Calculated properties

- triclinic Sc2Hf7N10 (space group P-1), He at an interstitial site (He_i): r²SCAN net cell magnetic moment change ΔM for one added He atom 0.00 Bohr magnetons
- monoclinic Cs6Br7 (space group P2/m): HSE calculated Eg (direct) 3.25 eV
- tetragonal Rh2TiSn (space group I4/mmm), (112) slab: r²SCAN specific surface energy 1.44 J/m2
- cubic ScHfOs2 (space group Fm-3m), (331) slab: r²SCAN specific surface energy 2.81 J/m2
- tetragonal BaO (barium oxide) (space group I41md): r²SCAN D_calc 6.26 g/cm3, cohesive energy of the solid 5.05 eV/atom [lab value: BaO (Fm-3m): cohesive energy 984 kJ/mol (heats of formation); BaO (halite, Fm-3m): density 6.09 g/cm³ (calculated from molar volume)]
- rhombohedral BeAl2O4 (beryllium aluminate) (space group R-3): r²SCAN high-frequency dielectric constant ε∞ (r2SCAN) 2.69
- Mg15ZnS16 (space group Im-3m): r²SCAN (remark: no self-trapped carrier was found) EST(h⁺) 0.00 eV
- tetragonal SrLa2ZnO5 (space group I4/mcm): r²SCAN B0 113 GPa